Calculated properties

1. gaseous SnMe3(GeH3)⁻, doublet, anion of: (germyl)trimethyltin: ωB97X-D3(BJ) (remark: the ion is at best metastable) largest ∠C–Sn–Ge 157 degrees